Calculated properties

According to r²SCAN+rVV10, OsLi2O5 (space group I4mm) has a magnetic moment per atom of 0.00 μ_B/atom.
According to r²SCAN, V2B3 (space group Cmcm) has a magnetic moment per atom of 0.00 μ_B/atom.
According to r²SCAN+rVV10, zirconium(IV) selenide (space group Fd-3m) has a magnetic moment per atom of 0.00 μ_B/atom.
According to r²SCAN+rVV10, Y-cesium tin triiodide has a magnetic moment per atom of 0.00 μ_B/atom.
At the r²SCAN+rVV10 level, SrPb(OH)4 (space group P2) shows a magnetic moment per atom of 0.00 μ_B/atom.
At the r²SCAN+U level, layered LiVO2 (space group R-3m) shows a magnetic moment per atom of 0.00 μ_B/atom.
According to r²SCAN+rVV10, Suzuki-type MgNa6Cl8 has a magnetic moment per atom of 0.00 μ_B/atom.
According to r²SCAN+rVV10, BeCsBN2 (space group Cc) has a magnetic moment per atom of 0.00 μ_B/atom.
According to r²SCAN, Ca3AsN (space group Im-3) has a magnetic moment per atom of 0.00 μ_B/atom.
At the rev-vdW-DF2 level, CdI2-type platinum(IV) oxide shows a magnetic moment per atom of 0.00 μ_B/atom.
At the r²SCAN level, La2Zr2O7 (space group Fd-3m) shows a magnetic moment per atom of 0.00 μ_B/atom.
According to r²SCAN+rVV10, Re3Cs3S4I4 (space group Fm-3m) has a magnetic moment per atom of 0.00 μ_B/atom.
At the r²SCAN+rVV10 level, HfTi (space group P-6m2) shows a magnetic moment per atom of 0.00 μ_B/atom.
According to GGA-PBE, β-ZrSi (space group Cmcm) has a magnetic moment per atom of 0.00 μ_B/atom.
At the r²SCAN level, Pt4PdSi (space group I4/mcm) shows a magnetic moment per atom of 0.00 μ_B/atom.
According to r²SCAN+rVV10, CdTlBr3 (space group Pnma) has a magnetic moment per atom of 0.00 μ_B/atom.